First-principles data

We ran r2SCAN+rVV10 on a sheet of Ge4SSe3 (space group P21/m) (3 layers) and found that its E_vac − E_CBM is 3.61 eV.
We ran HISS on the (11-20) surface of BiGaO3 (space group R-3) (7.8 Å film) and found that its E_vac − E_CBM is 2.90 eV.
We ran PBEsol on a (100)-oriented surface of AgGaS2 (AGS) (space group Pmn21, #31) (5.8 Å thick film) and found that its E_vac − E_CBM is 4.36 eV.
We ran HSE06 on a (110)-oriented surface of AuO (space group P21/c, #14) (7.8 Å thick film) and found that its E_vac − E_CBM is 6.38 eV.
We ran PBEsol on a (11-20)-oriented surface of Cd2S2Te3Zn3 (space group R3m, #160) (8.4 Å thick film) and found that its E_vac − E_CBM is 3.86 eV.
When a (010)-oriented surface of AgAuBiSe3 (space group P21/m, #11) (8.2 Å thick film) is calculated with HSE06, the E_vac − E_CBM is 4.11 eV.
When a (11-20)-oriented surface of ordered In0.25Al0.75Sb (space group R3m, #160) (4.4 Å thick film) is calculated with PBEsol, the E_vac − E_CBM is 3.76 eV.
We ran MS-PBEl on a (10-10)-oriented surface of Cl6LiTiTl2 (space group P-3m1, #164) (5.9 Å thick film) and found that its E_vac − E_CBM is 3.51 eV.
When a sheet of SnPt3S4Se4 (space group Cm) (1 layer) is calculated with HSE06+D3(BJ) (remark: doubtful), the E_vac − E_CBM is 4.63 eV.
When a (100)-oriented surface of Cd4SeTe4Zn (space group I-4m2, #119) (4.5 Å thick film) is calculated with optPBE-vdW, the E_vac − E_CBM is 3.84 eV.
We ran r2SCAN on the (110) surface of RbKNaSb (space group F-43m) (5.8 Å film) and found that its E_vac − E_CBM is 1.52 eV.
When an atomically thin sheet of GeRhTe3 (space group R-3, #148) (number of layers: 3) is calculated with rVV10, the E_vac − E_CBM is 4.78 eV.
We ran r2SCAN on a (010) film of CaZrO3 (about 10 Å thick (on the ordered crystal's own axes), with Zn for the outermost Ca) and found that its E_vac − E_CBM is 3.51 eV.
When a (110)-oriented surface of InSbSn2 (space group I-42d, #122) (4.6 Å thick film) is calculated with LDA, the E_vac − E_CBM is 4.37 eV.
When a (010)-oriented surface of Sn5SrTe6 (space group C2/m, #12) (13.5 Å thick film) is calculated with r2SCAN, the E_vac − E_CBM is 4.22 eV.
When a thin (100)-oriented layer of CaCl4CsRb (thickness ≈ 8 Å, Sr substituted for the outermost Ca) is calculated with PBEsol, the E_vac − E_CBM is 1.51 eV.
When an atomically thin sheet of ordered In0.5Al0.5Cl3 (space group C2, #5) (number of layers: 2) is calculated with HSE06+D3, the E_vac − E_CBM is 3.52 eV.
When a (100)-oriented surface of Sn3O4 (tritin tetroxide) (space group Pbam, #55) (10.9 Å thick film) is calculated with PBEsol, the E_vac − E_CBM is 4.31 eV.
We ran PBEsol on a V_Te^0 center (site 2 of 4) in a sheet of ReTe2 (rhenium ditelluride) (36 atoms per supercell) (remark: doubtful) and found that its E_vac − E_CBM is 4.03 eV.
We ran r2SCAN+SOC on a (110)-oriented surface of C2Ge3 (space group Imm2, #44) (11.4 Å thick film) and found that its E_vac − E_CBM is 4.49 eV.
We ran r2SCAN on a sheet of Bi2Sb2S3Te3 and found that its E_vac − E_CBM is 4.58 eV.
We ran r2SCAN on a thin (10-10)-oriented layer of Cd2MgS3 (≈10-Å-thick layer, film plane {211} in the underlying cubic frame, outermost Cd exchanged for Zn) and found that its E_vac − E_CBM is 4.45 eV.
When a (010)-oriented surface of ordered Sc0.6Ga0.4N (space group Immm, #71) (6.7 Å thick film) is calculated with HSE06, the E_vac − E_CBM is 2.58 eV.
We ran PBEsol on a (10-10)-oriented surface of AcHO (space group R-3m, #166) (6.0 Å thick film) and found that its E_vac − E_CBM is 2.28 eV.
We ran r2SCAN-L on an atomically thin sheet of ordered WS1.5Te0.5 (space group C2/m, #12) (1L) (remark: doubtful) and found that its E_vac − E_CBM is 4.23 eV.
We ran PBEsol on a (11-20)-oriented surface of CdInSSb (space group R3m, #160) (11.0 Å thick film) and found that its E_vac − E_CBM is 4.11 eV.
We ran TASK on an atomically thin sheet of VPO5 (vanadium oxyphosphate) (space group P4/nmm, #129) (1L) and found that its E_vac − E_CBM is 5.75 eV.
We ran r2SCAN on a (11-20)-oriented surface of As2B4PSb (space group R3m, #160) (8.5 Å thick film) and found that its E_vac − E_CBM is 4.69 eV.
When a (110)-oriented surface of Al2AsBi (space group I-42d, #122) (10.6 Å thick film) is calculated with r2SCAN, the E_vac − E_CBM is 4.23 eV.
When the (110) surface of Zn2OSe (space group I-42d) (5.4 Å film) is calculated with r2SCAN, the E_vac − E_CBM is 4.00 eV.
When a (010)-oriented surface of Al2AsInSb2 (space group Imm2, #44) (12.9 Å thick film) is calculated with PBEsol, the E_vac − E_CBM is 4.26 eV.
When the (010) surface of GaAl2AsSb2 (space group Cm) (8.5 Å film) is calculated with HSE06, the E_vac − E_CBM is 3.91 eV.